Calculated properties

| formula | space group | case | functional | remark | surface energy σ [J/m^2] |
|---|---|---|---|---|---|
| (0001)-oriented rhombohedral Pd2Se3 surface | R-3c, No. 167 | slab thickness = 5.5 Å | DFT (LDA) | doubtful: it includes the strain energy of another functional's geometry | 0.73 |